Computed values

| Crystal | Space group | Case | Theory | Remark | Result |
|---|---|---|---|---|---|
| AuCu2Li | I-4m2 | - | DFT (PBEsol) | - | bulk modulus 119 GPa |
| hexagonal LaNiGe | #194 | - | AM05 | - | density of states within about 0.2 eV of the Fermi level 1.063 states/eV per atom |
| triclinic C20H8F2Mn2O8S2 | #2 | - | hybrid DFT (HSE06) | - | calculated band gap 3.21 eV |
| La3Al15Ge5O37 | Cc | - | DFT (PBEsol) | doubtful: the cell isn't fully relaxed; without LO-TO splitting | highest zone-center phonon 915 cm-1 |
| white tin (Sn) | - | +6.75% shear strain between [110] and [001] | DFT (LDA) | - | density of states within about 0.2 eV of the Fermi level 0.508 states/eV per atom; mean Fermi velocity 12.09 10⁵ m/s; energy relative to the unstrained cell 8.566 meV/atom; shear stress 1.486 GPa |
| cubic MgZrCo2 | #225 | - | PET-OMat-S (machine-learned potential) | - | volume 14.6 Å³/atom |
| Ti4Mn2Rh4Au2Al3Ga | Fmm2 | +1.5% uniaxial strain along [010] | PET-OMAD-S (machine-learned potential) | - | energy relative to the unstrained cell 1.828 meV/atom; uniaxial stress, positive in tension 2.894 GPa |
| monoclinic TaTiNbW4Cr | #8 | - | hybrid DFT (HSE06) | - | density of states within about 0.4 eV of the Fermi level 0.691 states/eV per atom |
| cubic UV2 | #227 | +3% uniaxial strain along [001] | DFT (PBEsol) | - | density of states within about 0.2 eV of the Fermi level 1.966 states/eV per atom; energy relative to the unstrained cell 6.871 meV/atom; uniaxial stress, positive in tension 4.713 GPa |
| monoclinic Al4Ge4Te3S | #6 | - | r²SCAN+rVV10 | - | hole mass (harmonic mean over directions) 0.415 m_e |
| trigonal Mn2FePtNi2 | #156 | - | LDA+SOC | - | density of states within about 0.2 eV of the Fermi level 1.276 states/eV per atom; largest spin moment on one atom 3.258 μB; largest orbital moment on one atom, in size 0.068 μB |
| orthorhombic HfPt6Al | #38 | - | DFT (r2SCAN) | - | density of states within about 0.4 eV of the Fermi level 0.448 states/eV per atom |
| orthorhombic Mn5CoSi6 | #71 | - | DFT (PBEsol) | not the ground state | density of states within about 0.4 eV of the Fermi level 0.806 states/eV per atom; spin polarisation near the Fermi level 8.62 %; largest spin moment on one atom 1.524 μB |
| hexagonal Au2Pb3 | #194 | - | DFT (PBEsol) | without LO-TO splitting | highest zone-center phonon 112 cm-1 |
| orthorhombic CO2 | #62 | at 1 GPa | HSE06+D3 | - | longest distance from O to its first shell of neighbours 1.162 Å; change in volume -9.716 % |
| trigonal SrPbMgH6 | #156 | - | DFT (PBEsol) | - | mean electronic relative permittivity 8.101; long-wavelength refractive index (mean over directions) 2.846; birefringence (extraordinary less ordinary index) 0.044 |